DFT results

Crystal  Symmetry  Functional  Result
InPdPtSc  F-43m, cubic  mBEEF  DOS within ~0.2 eV of E_F 0.440 states/eV per atom; ⟨v_F⟩ 7.205 10⁵ m/s
GaIn2BAs4  Pmm2, orthorhombic  r2SCAN meta-GGA  ΔE_f -0.2 eV/atom